crystal	case	method	remark	result
O-precovered Ru(0001) (0.25 ML, hcp sites, 2×2)	surface Ru atom (bonded to H, O and 9 Ru; 1.1 Å below the adsorbate-free surface's top heavy atom; one of 2 alike) beside reacted SiH3(NiPr2) (split into C6H14NSi (on O and Ru) and 3 × H (on Ru)), surface coverage 0.99 nm⁻²	r2SCAN+rVV10	other products may be lower	bond length Ru-H 1.86 Å; bond length Ru-O 2.02 Å; shortest bond length Ru-Ru 2.57 Å; longest bond length Ru-Ru 2.84 Å
monoclinic (P21/c) HfO2 with Sr on 6.25% of the cation sites and compensating vacancies on 3.12% of the O sites, with the dopants filling adjacent cation planes in turn, normal to the polar phase's b axis	stress-free, Hf30Sr2O62 cell	r2SCAN+rVV10	-	density 9.721 g/cm³; effective polar phonon frequency 338 cm-1
w-Al0.75Sc0.25N with 12.5% Hf and 4.17% compensating vacancies on the cation sublattice	zero stress, one Al28Sc12Hf6N48 special quasirandom structure (SQS)	r2SCAN+rVV10	-	density 4.526 g/cm³; effective polar phonon frequency (perpendicular to c) 595 cm-1; effective polar phonon frequency (along c) 412 cm-1
pseudomorphic Ni on Pt(110)	-	RPBE	the same calculation in r2SCAN+rVV10 missed its lab check on wetting; two layers have merged into one denser, buckled layer	energy per atom to add monolayer 3 from the unstrained bulk metal -0.08 eV